Computed values

Hg4Zn3Se2Te5 (R3m, #160); PET-OMAD-S (machine-learned potential); volume: 30.1 Å^3/atom